| crystal | space group | system | functional | remark | principal ¹¹⁹Sn hyperfine value (smallest in size) [MHz] | principal ¹¹⁹Sn hyperfine value (middle in size) [MHz] | principal ¹¹⁹Sn hyperfine value (largest in size) [MHz] |
|---|---|---|---|---|---|---|---|
| rutile O2Sn | P42/mnm, tetragonal | cobalt atom occupying a tin lattice site, charge 0, spin 1/2, about D2h symmetry, nucleus: Sn with 6 O at 2.06 to 2.07 Å, 5.74 Å from the atom with the most spin, mean of 8 alike | HSE06 | the isotropic part lacks core polarization | -3.71 | -3.89 | -4.13 |